compound	symmetry	theory	result
K₃WOS₃Cl	Pca2₁	r2SCAN+rVV10	average atomic basin volume of potassium from Bader analysis 20.7 Å³; average atomic basin volume of tungsten from Bader analysis 14.2 Å³; average atomic basin volume of oxygen from Bader analysis 16.6 Å³; average atomic basin volume of sulfur from Bader analysis 35.5 Å³; average atomic basin volume of chlorine from Bader analysis 36.4 Å³
KBaGdWO₆	F4̄3m	r²SCAN	average atomic basin volume of potassium from Bader analysis 17.6 Å³; average atomic basin volume of barium from Bader analysis 23.1 Å³; average atomic basin volume of gadolinium from Bader analysis 14.0 Å³; average atomic basin volume of tungsten from Bader analysis 8.5 Å³; average atomic basin volume of oxygen from Bader analysis 14.2 Å³